Task: estimate the PET-OMAD-S (machine-learned potential) result for Ca2Mg5Y (I4/mmm).
Answer: bulk elastic modulus 31 GPa

Task: estimate the SevenNet-0 (machine-learned potential) result for Li2MgSnSe3S (Pc).
Answer: bulk elastic modulus 29 GPa

Q: What does r²SCAN give for CuAgAl2STe3 (P1)?
A: The bulk elastic modulus is 57 GPa.

Task: estimate the GGA-PBEsol result for Rb2LiMnH6 (P-3m1).
Answer: bulk elastic modulus 17 GPa